| Formula | Space group | Method | Result |
|---|---|---|---|
| NaMg(SO₄)F | C2/c | r²SCAN | average Bader volume per Na atom 8.4 Å^3; average Bader volume per Mg atom 4.6 Å^3; average Bader volume per S atom 3.4 Å^3; average Bader volume per O atom 15.3 Å^3; average Bader volume per F atom 13.8 Å^3 |
| LaAlSe₂ | Pm | r²SCAN | size of the Al NMR quadrupolar coupling C_Q 13.0 MHz; highest NQR transition frequency for Al 3.85 MHz |
| PdPu₂N₂ | I4/mmm | r²SCAN | DOS at E_F with SOC 0.26 per eV per atom |
| K₃Bi₂PuS₆ | C2/m | r2SCAN+rVV10 | K 3p orbital occupancy per atom 6.0; occupied K 3p band center relative to the valence band maximum -14.08 eV; Bi 6s orbital occupancy per atom 2.0; occupied Bi 6s band center relative to the valence band maximum -10.44 eV; Bi 6p orbital occupancy per atom 2.1; Pu 6d orbital occupancy per atom 2.0 |
| Rb₂MgBr₄ | I4/mmm | r2SCAN+rVV10 | Rb 4p orbital occupancy per atom 6.0; occupied Rb 4p band center relative to the valence band maximum -9.15 eV; Br 4p orbital occupancy per atom 5.8; occupied Br 4p band center relative to the valence band maximum -1.13 eV |
| Ca₂Zn₇Ga | P4̄m2 | r²SCAN | volume-specific absorption cross-section σ_abs/V of a small sphere in H₂O (400–700 nm) 23 μm²/μm³; volume-specific absorption cross-section σ_abs/V of a small sphere in H₂O (700–1350 nm) 3.6 μm²/μm³ |
| ZnVAs₂O₇ | P2₁/c | HSE | theoretical E_g 3.6 eV |
| Ta₅V₅Si₆ | Amm2 | r²SCAN | net magnetic moment μ 0.1 μB/atom |
| Ba2RhNpS6 | C2/m | r²SCAN | hole mass along an axis tilted 16° from [101̄] 3.2 m_e; hole effective mass along the b axis 3.8 m_e; hole mass along an axis tilted 17° from [101] 9.9 m_e |
| RbTl2CuO2 | Pnnm | r2SCAN+rVV10 | effective mass of electrons along the crystallographic a axis 0.24 m_e; electron effective mass m_e* along the b direction 0.50 m_e; conduction-band effective mass along c 1.3 m_e |
| CsHoMnCl₆ | P312 | r2SCAN+U+rVV10 | width of the fully spin-polarized energy window below the VBM 1.05 eV; onset of opposite-spin states above the bottom of the conduction band 0.08 eV |
| MoRhPt₂ | Pmm2 | r²SCAN | average Bader volume per Mo atom 12.6 Å^3; average Bader volume per Rh atom 14.3 Å^3; average Bader volume per Pt atom 16.2 Å^3 |
| orthorhombic Ba₂EuCu₃O₇ | - | r²SCAN | largest on-site spin moment (sphere-integrated) 6.02 Bohr magnetons |
| La₂Ir₂Ge₂C | C2/m | r²SCAN | E_f -0.8 eV atom⁻¹ |
| ScMnCu4Al2 | P4/mmm | r²SCAN | R(450 nm) 39 %; R(550 nm) 47 %; R(633 nm) 59 %; R(650 nm) 61 % |
| PbLu₂S₄ | Pnma | r²SCAN | electron effective mass m_e* along the b direction 0.70 m_e; effective mass of electrons along the crystallographic a axis 0.75 m_e; conduction-band effective mass along c 1.5 m_e |
| CuAlTeSe | I212121 | r2SCAN + SOC | SO split-off energy 0.30 eV; valence-band spin splitting Δ_v 0.00 meV; coefficient α of the SOC-induced valence-band spin splitting 0.08 eV Å; spin splitting of the conduction band 0.00 meV |
| Rh₆Zn₅Ge | Cmmm | HSE | theoretical E_g 0.0 eV |
| Ti₂V₃B₆ | Cmmm | r²SCAN | electronic DOS at the Fermi energy 0.24 per eV per atom |
| Sc₂ZrAu₄Zn₂ | Amm2 | r²SCAN | interband part of Im ε(ω) at a photon energy of 0.5 eV 86; interband part of Im ε(ω) at a photon energy of 0.75 eV 46; interband part of Im ε(ω) at a photon energy of 1 eV 23; interband part of Im ε(ω) at a photon energy of 1.25 eV 21; interband part of Im ε(ω) at a photon energy of 1.5 eV 18; interband part of Im ε(ω) at a photon energy of 2 eV 23 |
| Ti₂Ta₃Ge₃ | P6₃/mcm | r²SCAN | Ti 3d orbital occupancy per atom 3.0; barycentre of the filled part of the Ti 3d band referenced to the Fermi energy -1.85 eV; Ta 5d orbital occupancy per atom 4.1; barycentre of the filled part of the Ta 5d band referenced to the Fermi energy -2.36 eV; Ge 4s orbital occupancy per atom 1.3; barycentre of the filled part of the Ge 4s band referenced to the Fermi energy -9.60 eV |
| YMg₂Al | F4̄3m | r²SCAN | interband part of Im ε(ω) at a photon energy of 3 eV 14; interband part of Im ε(ω) at a photon energy of 5 eV 4.0 |
| LiTa₂SbO₈ | Cmmm | r²SCAN | O 2p orbital occupancy per atom 5.0; occupied O 2p band center relative to the valence band maximum -2.66 eV |
| La2Pt3Zn4In | P-4m2 | r²SCAN | interband part of Im ε(ω) at a photon energy of 3 eV 11; interband part of Im ε(ω) at a photon energy of 5 eV 6.2 |